Simulation summary

HSE06 predicts that Se on the O site in monoclinic HfO₂ [P2₁/c] (on the O site with 3 Hf neighbours at a mean 2.08 Å, net spin 1 μB at charge +1 and 0 μB at charge 0) (remark: it has rearranged away from the named sites; one charge is never the lowest (negative U)) has a mass-weighted atomic displacement between the relaxed +1 and 0 charge states of 3.21 amu^½ Å and a max. atomic displacement, +1/0 of 0.25 Å.

r2SCAN predicts that an Au interstitial in Si (net spin 1 μB at charge 0 and 0 μB at charge -1, in a metastable form at charge -1) (remark: one charge is never the lowest (negative U); one charge would lose its carrier to a band) has a mass-weighted atomic displacement between the relaxed 0 and -1 charge states of 0.23 amu^½ Å and a max. atomic displacement, 0/-1 of 0.01 Å.